Calculations on a V_Ir^{0} center (next to 11 Ir and 1 Mn) in MnIr8 (I4/mmm, #139) (cell size N_atoms = 27) with PBEsol yield a mean outward shift of the defect site's first shell of neighbours of -0.019 Å and a largest shift of a host atom of 0.082 Å.
With r2SCAN, we obtain for a neutral C-on-Cl antisite (site 1 of 3) in Sr6CSeCl6 (P4/mmm) (28-atom cell) a mean outward shift of the defect site's first shell of neighbours of -0.239 Å and a largest shift of a host atom of 0.548 Å.
With r2SCAN, we obtain for a V_Nb^{0} center (site 1 of 5) in Nb14WFe (P4/mmm, #123) (cell size N_atoms = 32) a mean outward shift of the defect site's first shell of neighbours of -0.119 Å and a largest shift of a host atom of 0.119 Å.
With r2SCAN, we obtain for a Sr_Ba^{0} center (next to 3 Ba, 12 Mg and 1 Sr) in Ba3SrMg8 (P3m1, #156) (cell size N_atoms = 36) a mean outward shift of the defect site's first shell of neighbours of -0.027 Å and a largest shift of a host atom of 0.049 Å.
Calculations on a neutral Mo-on-Ag antisite in Mo5Ag2 (I4/mmm) (35-atom cell) with r2SCAN yield a mean outward shift of the defect site's first shell of neighbours of -0.026 Å and a largest shift of a host atom of 0.089 Å.
With r2SCAN, we obtain for a Cu_Ni^{0} center (site 3 of 3) in Y2Ni4CuP3 (P-4m2, #115) (cell size N_atoms = 40) a mean outward shift of the defect site's first shell of neighbours of 0.025 Å and a largest shift of a host atom of 0.084 Å.
Calculations on a neutral N-on-P antisite in Ga4N2PAs (Cm) (32-atom cell) with r2SCAN yield a mean outward shift of the defect site's first shell of neighbours of -0.242 Å and a largest shift of a host atom of 0.286 Å.
With r2SCAN, we obtain for a V_Y^{0} center (next to 6 S) in Cs2Y2S3Te (P3m1, #156) (cell size N_atoms = 32) a mean outward shift of the defect site's first shell of neighbours of 0.251 Å and a largest shift of a host atom of 0.394 Å.
Calculations on a Mn_P^{0} center in CaMnRhP2 (I-4m2, #119) (cell size N_atoms = 25) with r2SCAN yield a mean outward shift of the defect site's first shell of neighbours of 0.034 Å and a largest shift of a host atom of 0.207 Å.
With r2SCAN, we obtain for a V_Mg^{0} center in MgZrGa6 (P4/mmm, #123) (cell size N_atoms = 32) a mean outward shift of the defect site's first shell of neighbours of -0.100 Å and a largest shift of a host atom of 0.133 Å.
With PBEsol, we obtain for a Ca_Sc^{0} center (site 1 of 2) in CaSc4Se5 (C2/m, #12) (cell size N_atoms = 30) a mean outward shift of the defect site's first shell of neighbours of 0.083 Å and a largest shift of a host atom of 0.130 Å.
With r2SCAN, we obtain for a V_As^{0} center (5-fold site) in Hf2GeAs3 (P-4m2, #115) (cell size N_atoms = 24) a mean outward shift of the defect site's first shell of neighbours of 0.086 Å and a largest shift of a host atom of 0.111 Å.